First-principles data

HISS predicts that V_O–S complex near the a-SiO2/a-InGaZnO4 interface (0.8 Å into the amorphous InGaZnO4 from interface 1) (remark: one site in one model; a lower structure may be missing; the passivant doesn't stay bonded at the defect; includes a wider rearrangement of the stack; an unsure charge correction; its depth differs with its charge; not checked against measurements) has a S binding energy with E_F at the valence band edge of a-InGaZnO4 (free-atom reference, positive = bound) of 13.73 eV and a binding energy with respect to atomic S (positive = exothermic binding) at E_F = E_V + E_g/2 of amorphous InGaZnO4 of 6.62 eV. DFT (r2SCAN) gives a Si dangling bond with three C neighbors and an added S atom near the polar 4H-SiC/SiO2 interface (0.8 Å into the 4H-SiC from interface 1, the Si face, (0001), of 4H-SiC against SiO2) (remark: one site in one model; the site was built around H, so may be tight; a lower structure may be missing; the passivant also bonds to other atoms; its rebonding leaves an atom further out short of a bond; not checked against measurements) a binding energy of S relative to a free S atom (positive if bound), charge state 0 before and after binding of 2.77 eV. hybrid DFT (HSE06) predicts that a triply Si-backbonded Si dangling-bond defect with additional S close to where HfO2 meets the (001) face of silicon (0.6 Å into the Si from interface 1, the upper (001) face of Si against HfO2) (remark: one site in one model; the site was built around H, so may be tight; a lower structure may be missing; the passivant also bonds to other atoms; the defect moves or rebonds away from this site; not checked against measurements) has a binding energy of S relative to a free S atom (positive if bound), charge state 0 before and after binding of 3.89 eV, a binding energy E_b with respect to a free S atom (E_F at Si mid-gap, E_b > 0 if bound) of 3.89 eV and an E_bind (isolated S atom reference, E_F = E_CBM(Si), > 0 if bound) of 3.62 eV. DFT (r2SCAN) predicts that a V_O–S pair near the amorphous Al2O3/β-Ga2O3(-201) heterointerface (1.1 Å into the amorphous Al2O3 from interface 1) (remark: one site in one model; a lower structure may be missing; not checked against measurements) has a binding energy (positive if bound) relative to a free S atom (Fermi level at mid-gap of β-Ga2O3) of 2.98 eV.